Computed values

MgScGaSnN4 [Pm], at a (100) biaxial strain of +3.6%, indices referred to the ordered structure's axes
functional: r2SCAN
theoretical widest gap near the Fermi level: 1.423 eV
theoretical gap between filled and empty levels: 1.423 eV